Computed values

* 2H-ScCuO2, (10-10) biaxial strain, ε = +2.4%: PBEsol lowest optical phonon at the zone centre (negative if imaginary) 62.04 cm⁻¹
* monoclinic RuRhAl2 in P2/m: SCAN density of states within about 0.4 eV of the Fermi level 0.327 states/eV per atom
* vacancy-ordered double perovskite potassium hexabromoplatinate(IV): PBEsol (remark: doubtful) hole mass (harmonic mean over directions) 1.002 m_e
* monoclinic magnesium metasilicate (MgSiO3) in Cm, (100) biaxial strain, ε = -0.75%: PBEsol lattice constant a 12.42 Å, lattice constant b 2.791 Å, lattice constant c 5.942 Å, density 3.337 g/cm³, mean distance to the nearest neighbour 1.741 Å, shortest distance from Mg to its first shell of neighbours 1.823 Å [measured: unstrained MgSiO3 (enstatite, Pbca): density = 3.209 g/cm³ (298 K, specific gravity)]
* B1 sodium fluoride: PBEsol calculated band gap 6.12 eV [measured: band gap = 11.5 eV]
* tetragonal AsSb in P4/mmm: PBE (remark: doubtful) mean Fermi velocity 13.99 10⁵ m/s
* monoclinic PbSi2CGe2 in Cm: PET-OMAD-S (machine-learned potential) (remark: without LO-TO splitting) highest zone-center phonon 854 cm-1
* monoclinic InGa2AlSb4 in Cm: LDA (remark: doubtful: the gap is so narrow that the bands may be crossed or inverted) calculated smallest direct gap 0.069 eV
* trigonal ordered Zn0.5Hg0.5Te in P3m1: LDA shear modulus (Hill average) 18.63 GPa, Young's modulus (Hill average) 49.65 GPa, elastic constant C11 73.59 GPa, elastic constant C12 38.39 GPa, elastic constant C13 31.84 GPa, elastic constant C33 94.41 GPa
* tetragonal ordered Sn0.0625Ge0.0625Si0.875 in P-42m: PBEsol formation energy 0.04 eV/atom
* Si2CGe in P3m1, +1% biaxial strain in the (0001) plane: PET-OMAD-S (machine-learned potential) volume 15.8 Å³/atom
* hexagonal InB3N4 in P-6m2: LDA volume 11.4 Å³/atom